Simulation summary

[DD-PBE0] amorphous indium zinc oxide (In:Zn = 5:1 in atomic ratio) with interstitial oxygen, peroxide configuration when the defect charge is 0, one O coordinated to In at 2.16 and 2.24 Å, the other to In at 2.16 and 2.28 Å, Fermi energy at the conduction band edge, relative to ½O2 (remark: a learned potential made the glass; not checked against measurements, and a related check on crystals missed; a single hole may be bound too weakly; one site in one model; includes a lasting rearrangement of the glass): ΔE_f (charge -1) = 0.42 eV
[r2SCAN+rVV10] a 4-atom Ir cluster on monolayer 1T-PtSe2, lowest flat-lying form (remark: the program warned about an electronic state): minimum Ir–Ir distance within the cluster = 2.34 angstrom, minimum distance to surface Se atoms = 2.33 angstrom, overall charge state of the cluster from Bader charge analysis = 0.07 e, total Hirshfeld spin moment of the cluster = 0.5 Bohr magnetons, cluster–support adhesion energy, E_adh (gas-phase cluster fixed in the adsorbed geometry as reference, positive for binding) = 4.87 eV
[HSE06-D3(BJ)//r2SCAN+rVV10] Si(100)-(2×1):Cl with one Cl per dimer atom, 1.18 nm² of surface per supercell: slab HOMO energy vs. vacuum = -6.55 eV, LUMO energy of the slab relative to the vacuum level = -4.60 eV
[HSE06 on r2SCAN geometries] amorphous In-Ga-Zn oxide (In:Ga:Zn = 1:1:4), O atom (bonded to 1 In and 3 Zn; 3.06 Å from the defect) at an O vacancy (charge 0; the missing O was bonded to 4 Zn; nearest metals Zn at 1.5 Å, Zn at 1.8 Å, Zn at 1.9 Å, Zn at 2.8 Å and Zn at 3.3 Å) (remark: such values missed their lab check; a learned potential made the glass): C_Q (e²qQ/h) of ¹⁷O = -2.26 MHz
[ωB97M-V//ωB97X-D3(BJ)] reactant complex of the gas-phase insertion Si(CH3)3(N(CH3)2) + SiF2 → CH3N(CH3)Si(CH3)2SiF2CH3, 2S+1 = 1 (remark: not checked against measurements): enthalpy change from the free reactants at 298 K = -79.1 kJ/mol
[r2SCAN] amorphous Ta50N32O18 (remark: not checked against measurements; a learned potential made the glass): density = 13.16 g/cm³, rough bulk modulus = 230 GPa
[scalar-relativistic LDA] isolated system of one neutral cadmium atom and one neutral antimony atom, ΔE = E_pair − ΣE_atom, lowest electronic state identified (remark: not checked against measurements): pair interaction energy at an interatomic distance of 0.35 Å = 9132.0 eV, pair interaction energy at an interatomic distance of 0.4 Å = 6335.1 eV, pair interaction energy at an interatomic distance of 0.45 Å = 4598.5 eV, pair interaction energy at an interatomic distance of 0.5 Å = 3422.8 eV, pair interaction energy at an interatomic distance of 0.6 Å = 1943.1 eV, pair interaction energy at an interatomic distance of 0.7 Å = 1122.1 eV
[PBE0-D3(BJ)//ωB97X-D3(BJ)] gas-phase AlO2 fragmenting into AlO and atomic oxygen (remark: not checked against measurements): ΔE_diss(0 K) = 3.72 eV
[rev-vdW-DF2] decomposition of surface-bound HCOOH to surface-bound CHOH and oxygen adatom on Cu(111): O-C bond length in the transition state (breaking bond) = 2.03 angstrom, rigid-slab imaginary frequency at the first-order saddle point, given as a positive number = 244 cm-1, net adsorbate charge at the transition state from Bader analysis = -0.85 e, ZPE(TS) − ZPE(reactant state) = -0.05 eV
[r2SCAN] F_O in amorphous In-Ga-Zn-O (In:Ga:Zn = 1:4:1), O site, first coordination shell in the undefected structure: 3 Ga at 1.83, 1.92, 2.15 Å (remark: a learned potential made the glass; not checked against measurements; one site in one model): incorporation energy of ½F2 into the O vacancy (initial charge 0, final charge +1, Fermi energy at the CBM, negative if exothermic) = -4.51 eV, incorporation energy of ½F2 into the O vacancy (initial charge +2, final charge +1, Fermi energy at the CBM, negative if exothermic) = -4.42 eV
[r2SCAN+rVV10] chlorinated m-HfO2(-111) with 9.2 Cl/nm², top Hf atom (originally bonded to 4 O and 3 Cl) carrying 3 OCH3 (the surface has 3 Cl fewer), periodic surface cell, 1.31 nm² in area (remark: includes the strain of a crowded layer): net Bader charge on the Hf atom = 2.60 e, total Bader charge on the ligands = -1.95 e, outward displacement of the Hf atom = 2.62 angstrom, shortest Hf–surface bond length = 2.21 angstrom, residual coordination number of the Hf atom to the surface = 1
[r2SCAN+rVV10//rev-vdW-DF2] balanced reaction MoCl4(g) + 2 CH3CH(CH3)OH(g) ⟶ Mo(s) + 4 HCl(g) + 2 CH3C(CH3)O(g) (remark: this method missed its lab check, putting depositions too far uphill): ΔE_elec of reaction = 2.55 eV, Gibbs reaction energy at 200 °C, all gases at 1 bar each = 0.09 eV, Gibbs reaction energy at 300 °C, all gases at 1 bar each = -0.32 eV, Gibbs reaction energy at 400 °C, all gases at 1 bar each = -0.74 eV
[PBEsol ΔSCF on r2SCAN geometries] c-boron nitride, B vacancy defect paired with a H interstitial (v_B–H_i), charge -2, atom: B with 4 N at 1.48 to 1.61 Å, 2.5 Å from the defect (remark: such values missed their lab check, which had only other elements): binding-energy shift of the B 1s photoemission peak from its position in the defect-free material = -1.70 eV
[LDA on r2SCAN+rVV10 geometries] (11-20)-cut slab of B4 (wurtzite, P63mc) AlN with 10 cationic layers and vacuum on both sides, with 3 adsorbed H2O per face in a 27 Å² surface unit cell (remark: the same calculation in r2SCAN+rVV10 missed its lab check): γ_surf (mean of both faces, relative to the crystal and free H2O at 0 K) = -2.63 J/m², reaction energy per H2O taken up by the bare film (negative if exothermic) = -2.895 eV
[RPA@PBEsol//r2SCAN+rVV10] NH3 adsorbed on TiN(111), with a full layer of O in the places of the next N, coverage 1.08 per nm², intact (remark: not checked against measurements; an idealized termination): adsorption energy (negative if bound) = -0.58 eV
[PBEsol] (0001) surface of β-Si3N4 bearing 6.0 NH2 and 6.0 NH per square nanometer, band of the bend of NH bonded to two Si (the highest in wavenumber of 4 such; one mode per cell) at the reacting site after the step N-HfCl3* + NH3 → N-HfCl2(NH2)* + HCl (earlier: HfCl4 binds at N-H and loses Cl as HCl), computational cell 1.5 nm² in area (remark: not checked against measurements; the product may have lower forms): infrared intensity I_⊥ (per cell, field perpendicular to the surface plane) = 0.3 km/mol
[CCSD(T)//ωB97X-D3(BJ)] gas-phase ligand exchange between GeH4 and SiH3N(CH3)2 to form GeH3N(CH3)2 and SiH4 (remark: not checked against measurements): enthalpy of reaction at 298 K = 41.5 kJ/mol
[r2SCAN] K2SnBi in Pbcm, r2SCAN structure, axes c < a < b (remark: without dispersion, so weakly bound layers or chains may lie too far apart): ballistic conductance per unit area across the (001) plane = 0.167 ×10¹⁵ S/m², ballistic conductance per unit area across the (100) plane = 0.0214 ×10¹⁵ S/m², ballistic conductance per unit area across the (010) plane = 0.0214 ×10¹⁵ S/m², ballistic conductance per unit area across the (110) plane = 0.0232 ×10¹⁵ S/m², ballistic conductance per unit area across the (101) plane = 0.123 ×10¹⁵ S/m², ballistic conductance per unit area across the (011) plane = 0.152 ×10¹⁵ S/m²
[r2SCAN ΔSCF] InGaZnO4 in the amorphous phase, O atom (neighbours Ga at 1.94 Å (which has 5 O), In at 2.28 Å (6 O), In at 2.33 Å (5 O), Zn at 2.34 Å (5 O), In at 2.43 Å (6 O)), melt-quench model no. 6, without defects (remark: not checked against measurements; a learned potential made the glass): O 1s core-level shift (CLS) from the mean O binding energy in the pristine film = -0.15 eV
[LAK on r2SCAN geometries] amorphous In-Ga-Zn oxide (In:Ga:Zn = 2:1:2), Zn atom (bonded to 5 O; 3.87 Å from the defect) at an O vacancy (charge 0; the missing O was bonded to 2 In and 2 Zn; nearest metals In at 2.0 Å, In at 2.2 Å, Zn at 2.6 Å, Zn at 3.1 Å and In at 3.7 Å) (remark: such values missed their lab check; a learned potential made the glass; it may ionize in a larger cell): ⁶⁷Zn quadrupole coupling constant (C_Q) = 21.6 MHz
[HISS] O vacancy with added H near the amorphous Al2O3/amorphous InGa3Zn2O8 interface, 1.1 Å into the a-InGa3Zn2O8 from interface 1 (remark: one site in one model; a lower structure may be missing; the passivant doesn't stay bonded at the defect; includes a wider rearrangement of the stack; an unsure charge correction; not checked against measurements): energy gain on capture of a free H atom (positive if bound), Fermi level at the a-InGa3Zn2O8 valence band maximum = 6.45 eV, energy gain on capture of a free H atom (positive if bound), Fermi level at the centre of the a-InGa3Zn2O8 gap = 4.54 eV, energy gain on capture of a free H atom (positive if bound), Fermi level at the a-InGa3Zn2O8 conduction band minimum = 2.64 eV
[ωB97M-V/SMD//B3LYP-D4] the third transition state in the aqueous cleavage of the Ti-O bond of Ti(OH)3-OSi(OH)3 (a cluster model of a silicate of Ti) by H3PO4, 3 further explicit waters, etchant at 1 mol/L, a path on which the metal first binds the new group; at this point: Ti-O breaks: Wiberg bond order (WBO) of the titanium–oxygen bond to the leaving group = 0.06, q_IAO(central Ti) = 1.54 e, partial charge on the leaving oxygen from intrinsic atomic orbital analysis = -0.89 e
[PBEsol] supported Pt_4 cluster on bare MgO(100), lowest-energy isomer identified, without surface reaction (remark: the same calculation in r2SCAN+rVV10 missed its lab check): E_b/n relative to isolated adatoms (positive = attractive) = 1.29 eV, energy to remove one atom from the cluster as an isolated adatom = 2.02 eV, E_form per atom (vs. bulk metal) = 2.23 eV, fragmentation energy, N → 2 + 2 atoms, both fragments adsorbed = 3.43 eV
[B2GP-PLYP-D3(BJ)//ωB97X-D3(BJ)] gas-phase dissociation InCl(NMe3) → In(NMe3) + Cl (remark: not checked against measurements): ΔE_diss(0 K) = 4.59 eV